Calculated properties

Calculations on Zn3MgS4 (space group Pmn21, #31) with PBE+D4 (remark: doubtful: it includes the strain energy of another functional's geometry) yield a formation energy per atom of -1.07 eV atom⁻¹. Calculations on C2Si3 (space group Imm2, #44) with PET-OMAD-S (machine-learned potential) yield a formation energy per atom of 0.27 eV atom⁻¹. Calculations on cobalt orthotitanate (space group Imma, #74) with PBE+U yield a formation energy per atom of -2.25 eV atom⁻¹. In the lab, Co2TiO4 (Fd-3m) shows a formation enthalpy of -1447 kJ/mol (298 K). With GGA-PBE, we obtain for Ge3HfTi2O9 (space group P4/mmm, #123) a formation energy per atom of -2.05 eV atom⁻¹.